First-principles data

At the PBE level, Rh5PtB6 (R32) (+1% biaxial strain in the (0001) plane, other dimensions held) shows a near-Fermi-level density of states (DOS, window half-width ≈ 0.4 eV) of 0.245 states/eV per atom.
According to PBE, Sr3Ru2O7 (I4/mmm) has a near-Fermi-level density of states (DOS, window half-width ≈ 0.4 eV) of 0.388 states/eV per atom, a spin polarization near E$_{F}$ of -28.69 % and a largest atomic spin magnetic moment of 1.072 μB.
At the PBEsol level, Mo$_{4}$AlC$_{3}$ (#194) shows a near-Fermi-level density of states (DOS, window half-width ≈ 0.4 eV) of 0.666 states/eV per atom.
According to r²SCAN+rVV10, Pt$_{2}$Se$_{3}$Te (#164) (+2% (0001) biaxial strain) has a near-Fermi-level density of states (DOS, window half-width ≈ 0.4 eV) of 0.278 states/eV per atom.